Simulation summary

r2SCAN gives Be diffusion via vacancies in RuAl (ruthenium aluminide) (space group Pm-3m) (substitutional on the Al site, paired with V_Al) a Bader charge on Be at the saddle point of 1.48 e, a magnetic moment of Be at the transition state of 0 μ_B, a saddle-point relaxation volume of -2.8 Å^3, a d_min(Be-Ru) at the TS of 2.43 Å and a d_min(Be-Al) at the TS of 2.79 Å.

r2SCAN gives substitutional Be on the B site (Be_{B}) in TiB2 (titanium diboride) (space group P6/mmm) a Be Bader charge of 1.34 e, a Be site moment, m(Be) of 0 μ_B, a V_rel of 3.1 Å^3 and a d_min(Be-B) of 1.81 Å.